Computed values

CrMn2Ru (#225) / GGA-PBEsol (remark: doubtful) / elastic stiffness coefficient c12 145.6 GPa / elastic stiffness coefficient c44 108.0 GPa / highest spin moment of any atom 2.707 μB / polycrystalline Poisson's ratio ν (Hill average) 0.319 / speed of sound (longitudinal, polycrystalline) 5.470 km s⁻¹ / transverse elastic wave velocity in the polycrystal 2.823 km s⁻¹
LaFeCo2 (R-3m) / GGA-PBEsol / elastic stiffness coefficient c12 67.63 GPa / elastic stiffness coefficient c13 54.53 GPa / elastic stiffness coefficient c33 156.4 GPa / elastic stiffness coefficient c44 17.69 GPa / highest spin moment of any atom 1.744 μB / polycrystalline Poisson's ratio ν (Hill average) 0.324
TaZrCrRu (#99) / GGA-PBEsol / elastic stiffness coefficient c12 133.8 GPa / elastic stiffness coefficient c13 128.6 GPa / elastic stiffness coefficient c33 359.2 GPa / elastic stiffness coefficient c44 68.28 GPa / highest spin moment of any atom 0.574 μB / polycrystalline Poisson's ratio ν (Hill average) 0.317
VZr2 (#191) / SOGGA / elastic stiffness coefficient c12 91.38 GPa / elastic stiffness coefficient c13 45.62 GPa / elastic stiffness coefficient c33 244.7 GPa / elastic stiffness coefficient c44 23.45 GPa / highest spin moment of any atom 1.271 μB / polycrystalline Poisson's ratio ν (Hill average) 0.326
VNiPt2 (#123) / GGA-PBEsol / elastic stiffness coefficient c12 213.4 GPa / elastic stiffness coefficient c13 193.9 GPa / elastic stiffness coefficient c33 369.3 GPa / elastic stiffness coefficient c44 141.2 GPa / highest spin moment of any atom 1.162 μB / polycrystalline Poisson's ratio ν (Hill average) 0.295
chromium disilicide (#123) / rVV10 (remark: not the ground state) / elastic stiffness coefficient c12 94.69 GPa / elastic stiffness coefficient c13 106.0 GPa / elastic stiffness coefficient c33 243.1 GPa / elastic stiffness coefficient c44 119.7 GPa / highest spin moment of any atom 1.412 μB / polycrystalline Poisson's ratio ν (Hill average) 0.256; vs measured: CrSi2 (P6222): Poisson's ratio 0.18
CaMgAgEu (#216) / GGA-PBEsol (remark: not the ground state) / elastic stiffness coefficient c12 27.33 GPa / elastic stiffness coefficient c44 23.20 GPa / highest spin moment of any atom 6.861 μB / polycrystalline Poisson's ratio ν (Hill average) 0.300 / speed of sound (longitudinal, polycrystalline) 3.253 km s⁻¹ / transverse elastic wave velocity in the polycrystal 1.737 km s⁻¹
CoRh2In (#225) / GGA-PBEsol / elastic stiffness coefficient c12 187.6 GPa / elastic stiffness coefficient c44 86.08 GPa / highest spin moment of any atom 2.023 μB / polycrystalline Poisson's ratio ν (Hill average) 0.387 / speed of sound (longitudinal, polycrystalline) 4.933 km s⁻¹ / transverse elastic wave velocity in the polycrystal 2.115 km s⁻¹
FeZn2Cu (#123) / GGA-PBEsol / elastic stiffness coefficient c12 41.71 GPa / elastic stiffness coefficient c13 126.9 GPa / elastic stiffness coefficient c33 181.2 GPa / elastic stiffness coefficient c44 93.27 GPa / highest spin moment of any atom 2.155 μB / polycrystalline Poisson's ratio ν (Hill average) 0.335